DFT results

When an atomically thin sheet of BaIn₂Te₄ is calculated with PBE0@PBE, the E_vac − E_CBM is 4.57 eV.